r2SCAN run on orthorhombic Au3Sb (Pmmn, no. 59) finished: ΔHf = 0.07 eV atom⁻¹